DFT results

AuAgPt₂ (space group R3m) by r²SCAN => incompressibility 192 GPa
MoLu₂O₆ (space group I4₁/acd) by r²SCAN => E above hull 23 meV atom⁻¹, cohesion energy 6.62 eV atom⁻¹, ρ 8.16 g cm⁻³
ZrF4·3H2O (space group P21/c) by r2SCAN+rVV10 => nearest-neighbour bond length d(O–H) 0.97 angstrom, nearest-neighbour bond length d(H–F) 1.58 angstrom, nearest-neighbour bond length d(Zr–F) 2.04 angstrom
Ni2UO2(PO4)2 (space group C2/m) by r2SCAN+U => ΔE_f -2.42 eV atom⁻¹